Calculated properties

AM05 run on GaAlN2 [P3m1], neutral Ga interstitial, 36-atom cell (remark: doubtful) finished: total spin magnetic moment of the cell = 0.000 μ_B, largest local spin magnetic moment μ_spin = 0.000 μ_B